Relaxed structures from a DFT study of these cases:
- an O vacancy with added F near the interface of Al2O3 on In-terminated InAs(001)
- an O vacancy near the interface of Al2O3 on In-terminated InAs(001)

They can include metastable forms and reference structures, such as a clean host or a free molecule. Learned potentials proposed many of the starting structures, and made any amorphous part.

A periodic cell (Al62As40FH2In48O104, charge -1), relaxed in r2SCAN:
257
Lattice="12.2171 0 0 0 12.2171 0 -0.1269 -0.2775 28.9809" pbc="T T T"
O 8.29 8.021 -0.001
O 10.208 10.068 0.037
In 3.194 5.349 0.077
In 6.277 8.413 0.116
In 6.043 2.631 0.233
In 2.68 0.142 0.273
In 11.98 9.043 0.541
In 9.036 6.082 0.554
In 9.086 11.845 0.589
As 1.323 4.067 1.463
As 4.452 7.243 1.581
As 7.497 4.342 1.802
As 7.304 10.389 1.818
As 1.512 10.551 1.796
As 10.719 1.244 1.889
As 4.406 1.392 1.851
As 10.689 7.361 2.09
In 0.149 5.734 3.22
In 3.087 8.923 3.168
In 9.148 2.915 3.252
In 2.893 2.988 3.294
In 5.993 5.878 3.29
In 9.013 9.001 3.289
In 5.982 12.03 3.331
In 0.034 12.006 3.431
As 7.595 1.351 4.797
As 10.711 4.368 4.831
As 1.555 7.405 4.771
As 7.532 7.425 4.835
As 4.495 10.456 4.85
As 1.517 1.376 4.915
As 4.479 4.402 4.886
As 10.616 10.471 4.857
In 6.061 2.856 6.341
In 9.127 5.91 6.296
In 12.179 8.904 6.303
In 12.149 2.845 6.413
In 3.014 5.957 6.421
In 6.063 8.966 6.374
In 3.014 12.011 6.384
In 9.094 12.031 6.352
As 4.554 1.326 7.92
As 10.599 1.334 7.931
As 1.461 4.399 7.934
As 7.594 4.404 7.876
As 10.635 7.412 7.893
As 1.453 10.479 7.875
As 7.574 10.516 7.932
As 4.572 7.46 7.956
In 3.005 2.86 9.423
In 9.085 2.89 9.437
In 3.052 9.044 9.405
In 9.116 8.961 9.417
In 12.143 12.006 9.402
In 6.094 5.902 9.461
In 12.121 5.882 9.465
In 6.078 12.058 9.491
As 1.528 7.455 10.85
As 1.432 1.343 10.956
As 7.588 1.408 11.041
As 4.549 4.351 10.979
As 7.606 7.446 11.007
As 10.642 10.497 10.963
As 4.513 10.57 11.03
As 10.6 4.346 11.059
In 3.003 5.94 12.404
In 0.076 8.995 12.376
In 2.966 -0.086 12.541
In 6.048 8.982 12.509
In 9.15 12.065 12.492
In 12.131 2.785 12.575
In 6.038 2.891 12.62
In 9.134 5.952 12.584
As 10.88 7.45 13.891
As 1.464 4.429 13.978
As 4.406 7.499 13.961
As 1.436 10.567 14.041
As 7.531 10.624 13.967
As 10.716 1.184 14.22
As 4.431 1.406 14.191
As 7.497 4.505 14.181
In 9.282 9.104 15.138
In 8.815 2.562 15.351
In 3.186 3.298 15.56
In 0.051 5.945 15.566
In 5.788 5.982 15.643
H 8.274 7.699 15.637
In 2.946 9.132 15.606
In 5.868 11.915 15.636
In 12.081 11.677 15.86
O 7.213 1.331 15.968
O 4.738 10.118 16.201
O 11.054 9.889 16.273
O 4.024 5.033 16.518
O 11.057 5.027 16.863
O 6.443 7.54 16.929
O 1.433 6.806 17
O 3.833 7.726 17.246
Al 5.237 8.764 17.236
O 1.326 0.096 17.366
O 8.918 2.642 17.414
O 2.362 2.689 17.392
O 8.563 9.682 17.389
Al 3.058 6.138 17.571
O 9.82 7.611 17.564
Al 8.033 7.931 17.616
O 1.797 9.681 17.589
Al 7.229 1.393 17.737
O 8.209 5.322 17.7
O 11.446 1.677 17.813
Al 9.887 5.863 17.762
Al 10.61 9.217 17.846
O 5.89 0.185 17.856
Al 0.926 1.711 17.987
Al 1.285 8.132 18.19
O 8.582 0.449 18.448
Al 8.2 3.797 18.537
O 5.889 9.673 18.559
Al 8.72 10.956 18.584
Al 1.901 11.149 18.564
Al 9.943 1.732 18.724
O 6.689 2.83 18.712
O 10.479 10.739 18.82
O 11.926 8.511 18.909
Al 5.199 11.243 18.923
Al 2.891 3.25 19.015
O 2.605 4.996 18.974
O 3.498 11.266 19.284
O 5.54 5.175 19.437
O 2.337 7.494 19.441
O 7.594 7.65 19.366
O 9.936 5.84 19.521
O 1.548 2.219 19.633
O 9.152 3.035 19.841
Al 6.309 6.565 19.999
O 8.099 10.209 19.99
O 0.767 11.581 19.993
O 4.192 2.749 20.129
Al 5.797 3.585 20.067
Al 6.614 9.206 20.219
Al 11.16 11.544 20.221
O 10.558 0.965 20.337
O 0.166 6.231 20.331
O 5.229 7.945 20.335
O 11.471 3.448 20.544
Al 1.904 5.821 20.451
Al 11.078 5.104 20.634
Al 11.6 7.884 20.564
Al 3.523 8.02 20.646
O 5.669 10.898 20.693
Al 8.984 6.664 20.834
O 9.866 8.19 20.979
Al 0.778 2.885 21.07
Al 10.011 2.443 21.381
O 7.384 6.153 21.351
O 2.965 9.542 21.366
Al 4.032 10.975 21.423
Al 1.388 0.07 21.546
Al 8.897 9.773 21.512
O 3.126 0.312 21.601
O 6.662 3.633 21.613
O 1.708 4.297 21.551
O 3.098 6.574 21.551
O 10.562 10.574 21.6
O 5.817 1.169 21.737
Al 4.153 1.81 21.714
O 10.002 5.577 21.916
O 0.308 8.346 21.923
O 7.331 8.821 21.957
O 0.687 1.531 22.179
O 8.682 1.709 22.339
O 8.135 11.182 22.401
Al 6.435 11.804 22.409
Al 1.59 9.364 22.555
O 0.811 11.006 22.585
Al 7.009 2.227 22.666
Al 7.035 5.204 22.807
O 3.751 2.819 23.032
O 10.812 3.091 22.983
O 5.237 5.222 23.037
Al 3.998 6.474 23.043
O 4.891 11.156 23.025
O 4.824 7.967 23.221
Al 11.365 10.816 23.197
Al 1.471 4.653 23.345
O 0.135 5.718 23.259
Al 8.911 0.237 23.44
Al 6.535 8.199 23.435
O 10.765 0.283 23.452
O 8.411 4.406 23.6
Al 10.3 4.954 23.624
Al 11.899 1.839 23.739
O 7.109 0.619 23.84
Al -0.009 7.433 23.805
O 1.834 8.213 23.846
F 2.75 10.372 23.793
Al 4.769 3.809 24.003
O 2.811 5.591 24.082
O 7.165 6.667 24.101
O 11.527 9.321 24.155
O 6.346 2.956 24.253
O 0.942 3.291 24.295
O 10.461 6.701 24.322
Al 3.911 11.571 24.501
O 8.977 11.394 24.949
O 4.763 0.82 25.012
O 6.634 9.195 24.954
Al 8.249 3.674 25.207
Al 2.678 9.052 25.206
O 0.244 1.157 25.33
Al 6.446 1.3 25.448
O 9.988 4.166 25.436
O 2.56 0.066 25.488
O 4.541 4.646 25.607
Al 7.56 10.542 25.617
O 0.364 7.459 25.678
O 4.249 10.168 25.661
Al 3.311 5.917 25.773
O 3.671 7.68 25.824
O 8.122 2.03 25.949
Al 1.159 2.61 25.915
Al 7.355 6.474 25.897
Al 12.059 9.275 25.909
Al 10.499 6.943 26.044
Al 5.251 8.562 26.145
O 1.486 9.941 26.147
O 11.556 10.998 26.174
Al 0.957 11.859 26.192
O 7.202 4.696 26.268
O 6.534 11.785 26.318
Al 3.713 1.259 26.385
O 8.813 7.198 26.512
Al 9.894 11.239 26.485
O 2.728 2.62 26.601
O 6.041 7.143 26.835
O 5.592 2.264 26.886
Al 5.605 4.051 26.858
Al 10.776 4.097 27.009
O 10.811 8.501 26.952
O 8.574 10.064 26.966
O 2.225 5.625 27.099
O 11.37 5.758 27.126
Al 5.092 11.073 27.05
O 0.073 3.192 27.166
Al 0.728 6.596 27.218
Al 8.74 1.706 27.593
O 4.052 0.052 27.734
O 9.818 0.294 27.662
O 5.469 9.519 27.697
Al 9.204 8.64 27.806
O 1.004 0.333 27.908
O 9.913 2.925 28.029
H 9.184 5.132 27.983
O 4.96 4.303 28.467
In 11.71 1.715 28.597
O 0.978 7.573 28.585
O 7.613 1.191 28.817

A periodic cell (Al62As40FH2In48O104, charge -1), relaxed in r2SCAN:
257
Lattice="12.2171 0 0 0 12.2171 0 -0.1269 -0.2775 28.9809" pbc="T T T"
In 3.229 5.397 0.022
O 10.107 10.011 0.037
In 2.679 0.142 0.299
In 6.206 8.653 0.287
In 8.931 6.124 0.529
In 11.913 9.009 0.46
In 6.122 2.969 0.586
In 9.152 11.823 0.626
As 1.339 4.144 1.45
As 4.409 7.283 1.605
As 4.38 1.46 1.843
As 1.434 10.551 1.759
As 10.691 1.296 1.906
As 7.298 10.516 1.883
As 7.534 4.551 2.091
As 10.617 7.388 2.056
In 0.052 5.773 3.226
In 2.986 8.939 3.174
In 2.834 2.977 3.32
In 8.988 9.024 3.319
In 9.135 2.909 3.356
In 5.89 6.025 3.447
In -0.002 12.025 3.431
In 5.891 12.103 3.385
As 7.537 1.374 4.844
As 1.488 7.415 4.778
As 4.428 10.468 4.845
As 1.462 1.389 4.932
As 4.393 4.429 4.913
As 10.69 4.396 4.879
As 7.498 7.524 4.912
As 10.578 10.509 4.867
In 9.085 5.949 6.329
In 12.132 8.931 6.322
In 6.006 2.902 6.374
In 6.009 9.047 6.435
In 2.974 12.032 6.401
In 9.058 12.055 6.389
In 12.127 2.873 6.458
In 2.946 5.986 6.461
As 4.513 1.346 7.923
As 10.566 1.363 7.949
As 7.556 4.436 7.886
As 10.6 7.442 7.907
As 1.416 10.501 7.879
As 1.424 4.421 7.972
As 4.527 7.488 7.967
As 7.539 10.564 7.971
In 2.979 2.877 9.447
In 9.081 8.986 9.441
In 3.012 9.072 9.429
In 12.118 12.031 9.42
In 9.051 2.924 9.458
In 6.057 5.932 9.482
In 12.072 5.906 9.492
In 6.038 12.104 9.525
As 1.492 7.467 10.847
As 1.417 1.358 10.965
As 4.536 4.352 10.984
As 7.586 7.459 11.012
As 10.616 10.52 10.959
As 4.482 10.597 11.035
As 7.555 1.448 11.05
As 10.561 4.375 11.079
In 2.976 5.941 12.387
In 0.04 9.002 12.374
In 6.027 9.001 12.506
In 9.116 12.087 12.482
In 2.962 -0.051 12.573
In 12.116 2.809 12.574
In 9.105 5.983 12.63
In 6.018 2.91 12.666
As 4.368 7.513 13.913
As 10.853 7.488 13.916
As 7.508 10.645 13.941
As 1.458 4.436 13.972
As 1.421 10.566 14.003
As 10.678 1.219 14.185
As 4.448 1.402 14.232
As 7.458 4.548 14.214
In 9.246 9.155 15.169
In 8.813 2.613 15.357
In 3.188 3.316 15.562
In 0.055 5.958 15.562
H 8.238 7.72 15.641
In 2.93 9.14 15.587
In 5.695 6.025 15.651
In 5.892 11.885 15.704
In 12.031 11.691 15.766
O 7.25 1.323 15.95
O 4.77 10.066 16.097
O 11.038 9.907 16.27
O 3.994 5.042 16.55
O 10.923 5.071 16.734
O 6.41 7.521 16.965
O 1.399 6.731 17.05
O 3.797 7.725 17.133
Al 5.201 8.768 17.237
O 1.204 0.077 17.254
O 8.401 9.77 17.281
O 2.386 2.64 17.364
O 8.936 2.652 17.412
O 9.811 7.692 17.543
O 1.755 9.63 17.534
Al 8.014 8.025 17.565
Al 7.312 1.358 17.724
Al 9.864 5.922 17.75
Al 3.054 6.143 17.673
O 11.472 1.787 17.79
O 8.207 5.332 17.838
O 6.033 0.112 17.872
Al 10.744 9.197 17.858
Al 0.941 1.688 17.963
Al 1.34 8.084 18.212
O 8.686 0.444 18.428
Al 1.875 11.153 18.437
O 5.808 9.703 18.548
Al 8.695 10.938 18.548
Al 8.219 3.766 18.572
Al 9.998 1.748 18.714
O 6.754 2.743 18.732
O 10.456 10.669 18.818
O 3.469 11.531 18.854
Al 2.945 3.163 18.986
O 2.644 4.899 19.023
O 11.991 8.466 18.951
Al 5.143 11.29 18.961
O 5.576 5.049 19.338
O 2.483 7.35 19.345
O 7.669 7.666 19.308
O 10.104 5.937 19.488
O 1.597 2.166 19.616
O 9.232 3.055 19.849
Al 6.401 6.461 19.769
O 0.779 11.581 19.893
Al 5.816 3.494 20.039
O 5.252 7.766 20.012
O 8.043 10.208 19.962
O 4.236 2.631 20.085
Al 6.559 9.146 20.158
Al 11.193 11.525 20.181
O 10.622 0.957 20.311
O 0.28 6.221 20.409
O 11.566 3.433 20.528
Al 2.017 5.778 20.495
Al 11.167 5.087 20.594
Al 11.605 7.832 20.595
Al 3.612 8.058 20.599
O 5.566 10.857 20.703
Al 9.023 6.651 20.772
O 9.864 8.183 20.974
O 2.682 9.571 21.013
Al 0.866 2.843 21.068
O 7.43 6.063 21.192
Al 1.526 -0.046 21.447
Al 10.1 2.417 21.369
Al 8.897 9.732 21.451
O 10.56 10.567 21.544
O 3.28 0.094 21.604
O 5.932 1.124 21.633
Al 4.22 1.635 21.64
O 6.697 3.592 21.573
O 1.756 4.279 21.617
O 3.165 6.648 21.597
O 10.07 5.558 21.872
O 7.292 8.767 21.913
Al 4.055 10.581 21.851
O 0.202 8.316 22.02
F 4.651 8.865 21.975
O 0.83 1.438 22.126
Al 6.556 11.752 22.199
O 8.76 1.673 22.314
O 8.226 11.148 22.377
Al 1.6 9.382 22.479
O 0.772 10.986 22.492
Al 7.073 2.189 22.61
Al 7.086 5.147 22.681
O 3.829 2.701 22.93
O 10.956 2.999 22.953
O 5.265 5.19 22.974
Al 4.019 6.44 23.114
Al 11.367 10.793 23.124
O 5.295 11.036 23.13
Al 8.949 0.218 23.439
Al 1.474 4.603 23.392
O 0.092 5.624 23.404
Al 6.568 8.141 23.436
O 10.82 0.253 23.517
O 8.446 4.305 23.499
O 2.952 10.369 23.507
Al 10.396 4.974 23.584
Al 12.05 1.719 23.659
O 7.145 0.618 23.782
Al -0.018 7.448 23.787
O 1.773 8.228 23.805
Al 4.78 3.749 23.904
O 7.314 6.599 23.943
O 4.892 7.682 23.987
O 2.796 5.582 24.1
O 6.327 2.87 24.194
O 11.437 9.407 24.208
O 1.054 3.158 24.303
O 10.446 6.745 24.301
Al 4.153 11.342 24.356
O 6.684 9.128 24.923
O 8.934 11.403 24.971
O 4.405 0.682 25.051
Al 8.305 3.623 25.117
Al 2.615 9.142 25.08
O 0.62 0.908 25.244
Al 6.466 1.282 25.332
O 10.031 4.158 25.348
O 4.469 4.512 25.547
Al 7.502 10.512 25.549
O 4.179 10.123 25.643
O 0.349 7.538 25.685
Al 3.373 5.955 25.787
Al 7.313 6.397 25.754
O 8.148 2.015 25.917
Al 1.296 2.468 25.902
Al 5.126 8.34 25.88
Al 11.96 9.285 25.912
Al 10.433 6.912 26.03
O 3.37 7.75 25.99
O 1.413 10.165 25.994
O 7.237 4.622 26.162
O 6.415 11.752 26.202
Al 0.672 11.787 26.414
O 5.811 6.846 26.508
O 8.727 7.133 26.488
O 11.378 10.928 26.458
Al 4.064 1.365 26.635
Al 9.707 11.231 26.558
O 5.607 2.231 26.714
O 2.731 2.362 26.8
Al 5.639 4.037 26.761
Al 10.868 4.044 26.875
O 0.131 3.107 27.029
O 10.728 8.438 26.974
O 8.442 10.018 26.955
Al 5.058 10.915 27.004
O 2.228 5.555 27.078
O 11.385 5.721 27.062
Al 0.75 6.596 27.157
O 5.489 9.335 27.547
Al 8.7 1.807 27.62
O 4.003 -0.1 27.7
O 9.533 0.257 27.733
Al 9.082 8.591 27.764
O 0.933 0.345 28.006
O 10.016 2.933 27.967
H 9.064 5.061 28.026
O 4.993 4.254 28.396
O 0.955 7.551 28.555
In 11.885 2.009 28.805
O 7.526 1.567 28.859
O 8.003 7.735 28.932

A periodic cell (Al62As40FH2In48O104, net moment 1 μB), relaxed in r2SCAN:
257
Lattice="12.2171 0 0 0 12.2171 0 -0.1269 -0.2775 28.9809" pbc="T T T"
In 3.183 5.336 0.031
O 10.125 10.018 0.06
In 2.683 0.167 0.308
In 11.933 9.026 0.481
In 6.127 2.983 0.607
In 9.047 6.122 0.561
In 9.067 11.797 0.639
As 1.311 4.085 1.458
As 4.422 7.226 1.547
As 7.175 10.371 1.708
As 1.455 10.566 1.763
As 10.659 1.254 1.903
As 4.402 1.455 1.858
As 7.583 4.55 2.084
As 10.656 7.418 2.11
In 3.046 8.952 3.127
In 0.081 5.754 3.234
In 8.912 9.072 3.238
In 2.839 2.954 3.329
In 5.989 12.042 3.303
In 9.151 2.889 3.363
In 5.915 6.013 3.415
In -0.015 12.012 3.432
As 1.539 7.415 4.742
As 7.545 1.35 4.83
As 4.469 10.481 4.814
As 10.562 10.479 4.838
As 1.458 1.372 4.931
As 4.41 4.425 4.891
As 10.704 4.389 4.877
As 7.506 7.526 4.885
In 9.091 5.952 6.312
In 12.149 8.921 6.285
In 6.014 2.888 6.359
In 6.013 9.038 6.42
In 2.994 12.019 6.384
In 9.074 12.042 6.38
In 12.136 2.866 6.463
In 2.966 5.982 6.451
As 4.524 1.338 7.912
As 10.574 1.353 7.945
As 7.566 4.427 7.867
As 10.618 7.437 7.885
As 1.427 10.49 7.856
As 1.442 4.418 7.961
As 4.541 7.481 7.961
As 7.548 10.553 7.959
In 9.096 8.978 9.434
In 3.017 9.067 9.425
In 12.135 12.023 9.415
In 2.992 2.871 9.45
In 9.058 2.92 9.457
In 6.072 5.923 9.478
In 12.082 5.902 9.486
In 6.048 12.094 9.524
As 1.5 7.46 10.842
As 1.428 1.351 10.962
As 7.561 1.443 11.044
As 4.549 4.35 10.98
As 7.6 7.452 11.005
As 10.629 10.515 10.95
As 4.488 10.589 11.03
As 10.574 4.371 11.071
In 2.989 5.944 12.395
In 0.048 8.999 12.383
In 6.038 8.994 12.513
In 9.126 12.082 12.483
In 2.97 -0.058 12.583
In 12.125 2.805 12.581
In 9.115 5.979 12.636
In 6.026 2.906 12.672
As 4.383 7.509 13.921
As 10.863 7.481 13.917
As 7.517 10.644 13.941
As 1.467 4.437 13.97
As 1.428 10.56 14.009
As 10.686 1.212 14.184
As 4.453 1.404 14.233
As 7.466 4.544 14.214
In 9.248 9.154 15.186
In 8.817 2.604 15.364
In 3.193 3.318 15.574
In 0.067 5.957 15.574
H 8.254 7.706 15.632
In 2.93 9.137 15.613
In 5.71 6.018 15.672
In 5.893 11.884 15.715
In 12.032 11.688 15.783
O 7.251 1.319 15.954
O 4.776 10.064 16.097
O 11.041 9.901 16.276
O 4.001 5.043 16.558
O 10.94 5.065 16.743
O 6.424 7.528 16.965
O 1.409 6.738 17.052
O 3.812 7.725 17.139
Al 5.215 8.772 17.241
O 1.212 0.074 17.257
O 8.412 9.76 17.293
O 2.384 2.641 17.368
O 8.934 2.651 17.415
O 9.818 7.685 17.548
O 1.758 9.627 17.541
Al 8.023 8.014 17.585
Al 7.308 1.361 17.731
Al 3.061 6.146 17.685
O 11.467 1.769 17.787
O 8.212 5.331 17.818
Al 9.872 5.915 17.752
O 6.026 0.117 17.878
Al 10.743 9.196 17.869
Al 0.938 1.685 17.965
Al 1.338 8.083 18.224
O 8.68 0.443 18.432
Al 1.876 11.152 18.448
Al 8.215 3.771 18.57
O 5.821 9.708 18.551
Al 8.697 10.938 18.556
Al 9.995 1.746 18.719
O 6.748 2.751 18.732
O 10.459 10.673 18.824
O 3.47 11.524 18.865
Al 2.941 3.163 18.994
O 2.645 4.9 19.028
O 11.992 8.47 18.963
Al 5.144 11.291 18.97
O 5.58 5.06 19.35
O 7.673 7.658 19.325
O 2.487 7.348 19.35
O 10.092 5.928 19.493
O 1.59 2.165 19.616
O 9.222 3.053 19.85
Al 6.394 6.471 19.801
O 0.779 11.582 19.899
Al 5.813 3.5 20.046
O 5.252 7.783 20.029
O 8.045 10.21 19.972
O 4.231 2.639 20.098
Al 6.559 9.158 20.17
Al 11.194 11.528 20.19
O 10.618 0.959 20.317
O 0.276 6.225 20.413
O 11.555 3.436 20.526
Al 2.013 5.778 20.501
Al 11.161 5.091 20.602
Al 11.607 7.839 20.609
Al 3.609 8.058 20.61
O 5.563 10.847 20.714
Al 9.019 6.658 20.776
O 9.867 8.187 20.98
O 2.687 9.569 21.022
Al 0.853 2.839 21.063
O 7.425 6.08 21.221
Al 10.091 2.421 21.372
Al 1.526 -0.045 21.455
Al 8.899 9.739 21.463
O 3.28 0.1 21.618
O 5.926 1.13 21.642
O 6.69 3.602 21.585
O 1.746 4.274 21.613
O 3.161 6.649 21.608
O 10.56 10.57 21.554
Al 4.215 1.646 21.656
O 10.064 5.564 21.879
O 7.295 8.773 21.924
Al 4.054 10.578 21.859
O 0.21 8.314 22.036
F 4.642 8.847 22.019
O 0.825 1.44 22.128
Al 6.552 11.761 22.216
O 8.753 1.682 22.323
O 8.223 11.154 22.392
Al 1.604 9.383 22.495
O 0.769 10.985 22.496
Al 7.065 2.197 22.619
Al 7.08 5.153 22.696
O 3.832 2.72 22.948
O 10.949 3.003 22.955
O 5.262 5.215 22.982
Al 4.011 6.458 23.132
Al 11.368 10.796 23.133
O 5.287 11.041 23.139
Al 8.945 0.229 23.45
Al 1.453 4.591 23.382
O 0.083 5.624 23.405
Al 6.58 8.153 23.447
O 10.817 0.256 23.526
O 8.441 4.321 23.513
O 2.941 10.368 23.506
Al 10.386 4.979 23.592
Al 12.044 1.721 23.661
O 7.136 0.634 23.79
Al -0.02 7.445 23.793
O 1.788 8.217 23.819
Al 4.777 3.78 23.916
O 7.308 6.612 23.986
O 4.912 7.671 24.042
O 2.778 5.568 24.091
O 6.323 2.896 24.209
O 11.447 9.406 24.217
O 1.035 3.158 24.308
O 10.445 6.751 24.313
Al 4.13 11.354 24.351
O 6.687 9.155 24.922
O 8.928 11.429 24.992
O 4.383 0.688 25.051
Al 8.287 3.638 25.13
Al 2.613 9.134 25.101
O 0.632 0.903 25.244
Al 6.459 1.292 25.341
O 10.015 4.166 25.362
O 4.489 4.596 25.566
O 4.162 10.13 25.636
Al 7.502 10.53 25.574
O 0.351 7.528 25.698
Al 3.278 5.938 25.78
Al 7.354 6.422 25.785
O 8.129 2.031 25.934
Al 1.277 2.472 25.908
Al 5.131 8.388 25.853
Al 11.965 9.29 25.921
Al 10.453 6.921 26.041
O 3.395 7.725 26.012
O 1.416 10.156 26.011
O 7.219 4.653 26.18
O 6.406 11.771 26.21
Al 0.679 11.787 26.418
O 8.759 7.15 26.513
O 11.381 10.936 26.457
Al 4.038 1.385 26.624
Al 9.713 11.248 26.573
O 5.584 2.243 26.705
O 5.941 6.995 26.685
O 2.73 2.418 26.786
Al 5.63 4.033 26.772
Al 10.849 4.041 26.889
O 0.099 3.084 27.037
O 10.757 8.444 26.998
O 8.458 10.02 26.966
Al 5.039 10.946 27.004
O 2.177 5.532 27.087
O 11.37 5.717 27.085
Al 0.724 6.595 27.189
O 5.472 9.375 27.52
Al 8.683 1.803 27.633
O 3.973 -0.075 27.688
O 9.534 0.264 27.757
Al 9.12 8.611 27.795
O 0.939 0.351 28.005
O 9.988 2.939 27.986
H 9.047 5.063 28.039
O 4.998 4.274 28.406
O 0.959 7.54 28.587
In 11.833 1.964 28.796
In 6.024 7.877 28.791
O 7.496 1.549 28.856
O 8.063 7.73 28.973
